First-principles data

LiCuCoF6 [No. 7] by r²SCAN → atomic volume 10.6 Å^3/atom
C4Cl6 [No. 5] by r2SCAN+rVV10 → atomic volume 23.3 Å^3/atom
Cu3MgCo4O12 [No. 204] by r²SCAN → atomic volume 8.7 Å^3/atom
HgAu2S2 [No. 92] by r2SCAN+rVV10 → atomic volume 23.0 Å^3/atom